Calculated properties

With r2SCAN with half a core hole, we obtain for an O atom (neighbours Zn at 2.11 Å (which has 4 O), In at 2.14 Å (6 O), In at 2.23 Å (5 O), In at 2.26 Å (5 O)) in amorphous In-Zn-O with In:Zn = 1:1 (defect-free, quenched sample 7, 1 eV broadening, energy scale calibrated to ZnO's measured peak) (remark: not checked against measurements; a learned potential made the glass) an absolute height of the 1st of 3 peaks in the oxygen K-edge absorption spectrum of 1.09 Mb, an absolute height of the 2nd of 3 peaks in the oxygen K-edge absorption spectrum of 0.84 Mb and a σ_peak (O K-edge XAS, peak 3 of 3) of 0.51 Mb.

Calculations on the reaction H2O* + O* → 2 OH* on Si-terminated NbSi2(10-12) precovered with 13.7 O per nm² (1.53 nm² cell) with optB88-vdW//rev-vdW-DF2 (remark: not checked against measurements; the surface itself rearranges; the layer rearranges into a lower form than its reference; the layer rearranges into a higher form than its reference, and a lower one may exist; the layer has a lower arrangement that the search missed; may include a further rebuilding of the surface) yield a reaction energy E_rxn, non-interacting separate adsorbates of -2.98 eV.

With HSE06+D3(BJ)//r2SCAN+rVV10, we obtain for a single Ti adatom on monolayer MoTe2 (remark: the same calculation in r2SCAN+rVV10 missed its lab check on metal adatoms) a ΔE_ads from the free atom (negative = exothermic) of -1.977 eV.

With G0W0@ωB97X-D3(BJ)//ωB97X-D3(BJ), we obtain for gaseous Fe(CO)4(PF3) (name: tetracarbonyl(trifluorophosphine)iron) (remark: not checked against measurements) a binding energy of occupied level 7, counted from the highest, with levels of like energy grouped of 15.1 eV, a binding energy of occupied level 8, counted from the highest, with levels of like energy grouped of 15.9 eV, a binding energy of occupied level 9, counted from the highest, with levels of like energy grouped of 15.9 eV, a binding energy of occupied level 10, counted from the highest, with levels of like energy grouped of 16.2 eV, a binding energy of occupied level 11, counted from the highest, with levels of like energy grouped of 16.6 eV and a binding energy of occupied level 12, counted from the highest, with levels of like energy grouped of 16.9 eV.

Calculations on one CH4 molecule in TiSi2O6 with an amorphous structure (at one cell's lowest site, centred 3.01 Å from the nearest atom of the undisturbed glass, closest contact H to O 2.42 Å, at rest) with r2SCAN+rVV10 (remark: a learned potential made the glass) yield a 13th highest harmonic vibrational wavenumber of the guest in the rigid glass of 110 1/cm.

With HSE06, we obtain for missing O atom with H added, near the boundary of amorphous HfO2 on amorphous SiO2 (1.5 Å into the amorphous SiO2 from interface 1) (remark: one site in one model; shallow levels aren't counted; the passivant doesn't stay bonded at the defect; the defect moves or rebonds away from this site; includes a wider rearrangement of the stack; its depth differs with its charge) a thermodynamically stable charge state with E_F at the valence band maximum of amorphous HfO2 of 3 e and a stable charge state at the CBM of amorphous HfO2 of -1 e.

With r2SCAN, we obtain for Br trapped at a vacancy of N in trigonal Ta2N [P-31m, #162] (the lowest of the inequivalent N sites, Br next to 6 Ta and 3 N) (remark: rough, from a coarse k-mesh) a relaxation volume of 17.6 Å3.

With PBEsol, we obtain for the band of the bend of SiH bonded to two Ge and Si (2 modes per cell) at the reacting site after the step PH3(g) → PH2* + H* (at the two atoms of one dimer (bare Si and bare Si)) on bare Si0.25Ge0.75(001)-2×1 (2.5 nm² cell) (remark: not checked against measurements; the product may have lower forms) an absolute IR intensity A per cell (E-field perpendicular to the surface) of 0.2 km/mol.

With r2SCAN-D4/SMD//B3LYP-D4, we obtain for Ge–Si bond oxidation by aqueous H2O2/HCl in the GeH(OH)2-SiH3 cluster model of SiGe (3 further explicit waters, etchant at 1 mol/L, its parts already together, multistep oxidation) (remark: this method missed its lab check; in ωB97M-V/SMD it lies below a neighboring minimum, so is no barrier from that side) a Gibbs free energy of the first transition state (Si-O bond formation and 2 H transfers) relative to the separated reactants at 25 °C of 43.6 kJ/mol.

With HSE06, we obtain for iron on the titanium site (Fe_Ti) in rhombohedral BaTiO3 [R3m, #160] (remark: a further charge may be stable; this method missed its lab check) a lower end of the stable charge-state range of -2 e.

Calculations on a Zn atom (bonded to 4 O and 1 H; to 4 O without the defect; 1.83 Å from the defect) at interstitial H (charge -1; as H on metal; nearest metals Zn at 1.7 Å, Zn at 1.8 Å, In at 3.0 Å, Ga at 3.0 Å and In at 3.2 Å) in amorphous oxide with a metal composition of In:Ga:Zn = 2:1:2 with LAK on r2SCAN geometries (remark: such values missed their lab check; a learned potential made the glass; usually not the lowest form at this charge) yield a C_Q(⁶⁷Zn) of -19.1 MHz.

Calculations on monoclinic (P21/c) Hf0.5Zr0.5O2 with Al on 6.25% of the cation sites and H on 3.12% of the anion sites (stress-free, one quasi-random Hf15Zr15Al2O62H2 cell) with r2SCAN+rVV10 yield a mean atomic charge of Al from Bader analysis of 2.59 e, a mean atomic charge of Hf from Bader analysis of 2.71 e, a mean atomic charge of Zr from Bader analysis of 2.68 e, a mean atomic charge of O from Bader analysis of -1.37 e and a mean atomic charge of H from Bader analysis of -0.60 e.